Calculated properties

Cd3MgTe4 (Pm), neutral cadmium vacancy (VCd) (site 1 of 3), 32-atom host supercell
functional: DFT (r2SCAN)
mean radial displacement of the defect's first coordination shell (positive outward): -0.210 Å
greatest distance moved by any host atom: 0.225 Å

Ge5Si2Sn (Pm), neutral silicon vacancy (VSi) (site 2 of 2), 32-atom host supercell
functional: DFT (r2SCAN)
mean radial displacement of the defect's first coordination shell (positive outward): -0.376 Å
greatest distance moved by any host atom: 1.135 Å